crystal  space group  functional  volume of the MLFF-optimized structure without DFT optimization [Å³ per atom]  E$_{f}$ (MLIP energy and geometry, not DFT-relaxed) [eV atom⁻¹]  MLP-predicted formation energy with respect to competing phases for a structure relaxed by the MLP only, without DFT [meV per atom]
F2MoO4Ti  Pm  a learned potential, on a structure that the potential relaxed and DFT didn't  12.10  -2.658  38